With DFT (r2SCAN), we obtain for BaPb7Si4O16 (Pm) a mean nearest-neighbour (NN) separation for barium of 2.621 Å and a mean nearest-neighbour (NN) separation for lead of 2.298 Å.